First-principles data

When Si-site Pt in 4H-SiC (hexagonal Si site, spin moment 1 μB in charge state +1 and 2 μB in charge state 0) is calculated with DD-r2SCAN (remark: the spin is unsure; such barriers missed their lab check, and real ones can be far lower), the Marcus barrier for hole capture in charge state 0 is 0.80 eV.

When the complex formed by a Pt substitutional and a Sn substitutional in Si (total spin moment of 0 μB in the +2 charge state and 1 μB in the +1 charge state) is calculated with DD-r2SCAN (remark: such barriers missed their lab check, and real ones can be far lower), the Marcus barrier for conduction-band electron capture by the +2 charge state is 1.99 eV, the classical thermal barrier for hole capture from the 1D configuration-coordinate model, starting charge state +1 is 0.01 eV and the Marcus barrier for hole capture in charge state +1 is 0.01 eV.